La2BaO4 [No. 64] was studied in HSE, where its volume per atom equals 21 A^3/atom.